DFT results

Q: What does DFT (PBEsol) give for Ba2ZnCu (space group P4/mmm, no. 123)?
A: The ΔEf is 0.0 eV atom⁻¹.

Task: estimate the DFT (PBEsol) result for LaNi2PO (space group Cmcm, no. 63).
Answer: ΔEf -1.6 eV atom⁻¹

Task: estimate the HSE06 hybrid DFT result for CaYTeSe (space group R3m, no. 160) (remark: doubtful: it includes the strain energy of another functional's geometry).
Answer: ΔEf -1.9 eV atom⁻¹

Q: What does MACE-MPA-0 (machine-learned potential) give for Cs2TaOBr3Cl2 (space group Fmm2)?
A: The ΔEf is -1.9 eV atom⁻¹.

Q: What does WC give for TiIr2Zn (space group P4/mmm, no. 123)?
A: The ΔEf is -0.6 eV atom⁻¹.

Task: estimate the GAM result for MgZnSi (space group F-43m, no. 216).
Answer: ΔEf 0.5 eV atom⁻¹

Q: What does DFT-LDA give for CdIn2GeSb4 (space group I-42m, no. 121)?
A: The ΔEf is 0.0 eV atom⁻¹.

Q: What does TPSS give for Li2InGaTe4 (space group I-4) (remark: doubtful: it includes the strain energy of another functional's geometry)?
A: The ΔEf is -0.6 eV atom⁻¹.

Q: What does HSE06 hybrid DFT give for GaAlPSb (space group P222_1, no. 17)?
A: The ΔEf is -0.4 eV atom⁻¹.

Q: What does DFT (PBEsol) give for SnPb4Se2Te3 (space group R3m, no. 160)?
A: The ΔEf is -0.4 eV atom⁻¹.

Task: estimate the MACE-MPA-0 (machine-learned potential) result for TaMoCo6 (space group P4/mmm, no. 123).
Answer: ΔEf -0.1 eV atom⁻¹

Task: estimate the MACE-MPA-0+D3(BJ) (machine-learned potential) result for Cs4AuI2Cl (space group P2/m, no. 10).
Answer: ΔEf -1.5 eV atom⁻¹

Task: estimate the MACE-MPA-0 (machine-learned potential) result for NaPbSb (space group F-43m, no. 216).
Answer: ΔEf -0.2 eV atom⁻¹

Q: What does r2SCAN meta-GGA give for LiHg2TlSe4 (space group I-42m, no. 121)?
A: The ΔEf is -0.5 eV atom⁻¹.

Task: estimate the DFT-LDA result for BaZn2Si2 (space group I4/mmm, no. 139) (remark: doubtful: it includes the strain energy of another functional's geometry).
Answer: ΔEf -0.4 eV atom⁻¹

Q: What does DFT (PBEsol) give for Cs2AuPbF6 (space group Fm-3m)?
A: The ΔEf is -2.0 eV atom⁻¹.